Simulation summary

ωB97X-D3(BJ) predicts that the gas-phase oxidative addition Ru(dmbd)(CO)2 + SiH2Cl2 → RuH(SiHCl2)(dmbd)(CO)2 (dmbd: 2,3-dimethylbutadiene) (remark: the bond is only partly broken in the product) has a Hirshfeld (stockholder) charge of ruthenium in the product of 0.25 e. LAK on r²SCAN geometries gives an O atom (bonded to 1 In and 2 Zn; 3.22 Å from the defect) at an O vacancy (charge 0; the missing O was bonded to 2 In and 1 Zn; nearest metals In at 1.7 Å, Zn at 2.0 Å, In at 2.2 Å, In at 3.1 Å and Zn at 3.8 Å) in amorphous oxide of In and Zn in the atomic ratio 1:1 (remark: such values missed their lab check; a learned potential made the glass) a C_Q (e²qQ/h) of ¹⁷O of 3.93 MHz. RPBE//rev-vdW-DF2 gives the reaction RhCl(PF3)2* + H* → Rh(PF3)2* + HCl* on Rh(211) (remark: a bond is so stretched that an adsorbate may be little more than its pieces; freeing the products takes more than this barrier; the barrier may be far too high, as the path may not begin at the reactant's lowest pose; probably too high; only an estimate, as no saddle converged; a reactant or product has no intact minimum) an E$_{act}$ vs. separately adsorbed reactants of 0.95 eV. transition-state theory on optB88-vdW//r²SCAN+rVV10 gives the reaction aniline → NHPh* + H* (by N-H scission, opening one of the surface's Si-Si bonds) on Si(100)-(2×1):NH$_2$,H (one pair per dimer, NH$_2$ confined to one side of the dimer row) (1.18 nm² supercell, gas pressure 10 Pa) (remark: r2SCAN+rVV10 missed its lab check on sticking probabilities; the product can fall back, so it assumes a further step that takes 1 s; the saddle covers only part of the step) a log₁₀ of the net reaction rate per surface site (s⁻¹) at 150 °C, side reactions ignored of -7.6, a log₁₀ of the net reaction rate per surface site (s⁻¹) at 250 °C, side reactions ignored of -6.6, a log₁₀ of the net reaction rate per surface site (s⁻¹) at 350 °C, side reactions ignored of -7.3 and a log₁₀ of the net reaction rate per surface site (s⁻¹) at 450 °C, side reactions ignored of -8.1.